First-principles data

When N$_5$Ti$_3$ (I4/m) is calculated with r2SCAN, the density ρ is 4.17 g/cm³, the ΔE vs. competing phases is 96 meV per atom, the energy of cohesion is 6.15 eV per atom and the total DOS at the Fermi energy is 0.33 per eV per atom.

When NF$_3$ (nitrogen(III) fluoride) (P6$_3$) is calculated with r2SCAN+rVV10, the density ρ is 2.05 g/cm³ and the energy of cohesion is 2.43 eV per atom.